DFT results

ZrY2Mg6 in #191, neutral Mg vacancy (V(Mg)), 27-atom supercell, elemental reference states by DFT-LDA (remark: doubtful: it includes the strain energy of another functional's geometry) -> formation energy E_f 1.4 eV
Ga2MoTa3C2(11-20) surface in #156, 4.6 Å thick by HISS+SOC -> calculated bandgap energy 0.0 eV
Ru4TaHf3 in #123, neutral Ta vacancy (V(Ta)), 32-atom supercell, elemental reference states by r2SCAN meta-GGA (remark: doubtful) -> formation energy E_f 1.7 eV
Al5CuY3(10-10) surface in #189, 12.0 Å thick by DFT (PBEsol) -> specific surface energy 1.4 J m⁻²
Al6P2As3Sb in #156, neutral Al vacancy (V(Al)) (site 5 of 6), periodic cell with 48 atoms by AM05 (remark: doubtful: the moment doesn't fit the electron count, so bands are partly filled on this k-mesh) -> M_tot per cell 0.785 Bohr magnetons, largest local magnetic moment (spin contribution) 0.226 Bohr magnetons
ZrSe2 (zirconium diselenide) in #166 by r2SCAN+D3(BJ)-ATM -> conduction-band effective mass 0.42 mₑ
SiTe (silicon monotelluride) in #36 by r2SCAN+D3(BJ) -> V/N 29 Å^3/atom
L10 RhV(101) surface, 6.5 Å thick by WC (remark: doubtful: it includes the strain energy of another functional's geometry) -> specific surface energy 2.6 J m⁻²
ordered In0.875Ga0.125Se in #160 by PET-MAD-S 1.6+D3(BJ) (machine-learned potential) -> lowest optical-branch frequency at the BZ center (negative for an imaginary mode) 38.84 cm⁻¹
TlRuOCl4 in #12, 2D slab, 2L by DFT-LDA -> average DOS within approximately ±0.2 eV of the Fermi level 0.406 states/eV per atom
Sc15RuN16 in Im-3m by PBEsol+DMFT -> largest screened d-shell local moment in the paramagnetic phase 0.705 Bohr magnetons, largest instantaneous d-shell magnetic moment 1.547 Bohr magnetons
Sr2PtI in P21/m, neutral Sr vacancy (7-fold site), 32-atom cell, from the pure elements by DFT (PBEsol) -> formation energy E_f 1.7 eV
ZrNbNiSi2 in C2/m by optB88-vdW (remark: doubtful: it includes the strain energy of another functional's geometry) -> formation energy from the elements -0.7 eV per atom
Cu5AgNi(11-20) surface in #160, 5.2 Å thick by r2SCAN+rVV10 -> average DOS within approximately ±0.2 eV of the Fermi level 0.444 states/eV per atom, electron spin polarization in an energy window around EF -21.57 %, largest local magnetic moment (spin contribution) 0.749 Bohr magnetons
chalcopyrite CuGaTe2 in I-42d, (110) surface, 6.4 Å film by HSE06 hybrid DFT -> electron affinity (EA) 4.6 eV
Mg4PdBi, (001) film, about 10 Å thick (on the ordered crystal's own axes), with Cd for the outermost Mg by HISS+SOC -> calculated bandgap energy 0.0 eV
BaAuO2 in C2/m, (110) surface, 14.7 Å film by DFT (PBEsol) -> calculated bandgap energy 0.0 eV
GaIn4AsSb4(11-20) surface in #160, 4.5 Å thick by DFT (PBEsol) -> specific surface energy 0.4 J m⁻²
MoTa3 in #51 by r2SCAN meta-GGA -> average DOS within approximately ±0.2 eV of the Fermi level 0.873 states/eV per atom
CoSeS(001) surface in #198, 11.1 Å thick by r2SCAN meta-GGA -> specific surface energy 0.4 J m⁻²
MnSc2Mg2S6(110) surface in #12, 15.7 Å thick by r2SCAN meta-GGA -> electron affinity (EA) 4.0 eV
TaTi8(110) surface in #139, 6.1 Å thick by r2SCAN meta-GGA -> average DOS within approximately ±0.2 eV of the Fermi level 1.982 states/eV per atom
HfGe2 in Cmcm by rVV10 -> average DOS within approximately ±0.2 eV of the Fermi level 0.290 states/eV per atom
Al2CuRh3 in #123, neutral Rh vacancy (V(Rh)) (14-fold site), 24-atom supercell, elemental reference states by AM05 (remark: doubtful: it includes the strain energy of another functional's geometry) -> formation energy E_f 2.3 eV
IrZrSi(100) surface in #62, 6.5 Å thick by SCAN+rVV10 -> E_vac − EF 4.8 eV
CrB-type scandium monosilicide(100) surface, 5.9 Å thick by r2SCAN+D3(BJ)-ATM -> average DOS within approximately ±0.2 eV of the Fermi level 1.069 states/eV per atom
Pt4NiAl4Co in Amm2 by PET-OMat-S (machine-learned potential) -> formation energy from the elements -0.8 eV per atom
Zn2HgMg2Te5(100) surface in #44, 8.9 Å thick by r2SCAN+rVV10 -> ionization potential 5.6 eV
CuYMgP2 in #156 by r2SCAN+D3(BJ) -> formation energy from the elements -1.1 eV per atom
B1 uranium antimonide, Hf at the U position (Hf(U)), substituted fraction x = 1/16 by DFT-LDA -> average DOS within approximately ±0.4 eV of the Fermi level 3.356 states/eV per atom, electron spin polarization in an energy window around EF 80.03 %, M_tot per cell 37.7 Bohr magnetons, largest local magnetic moment (spin contribution) 2.208 Bohr magnetons
AgInBi in F-43m, (110) surface, 4.8 Å film by DFT-LDA -> calculated bandgap energy 0.0 eV
Sr2Ir3Rh in R-3m, neutral Sr vacancy, 24-atom cell, from the pure elements by HSE06 hybrid DFT (remark: doubtful: it includes the strain energy of another functional's geometry) -> formation energy E_f 3.1 eV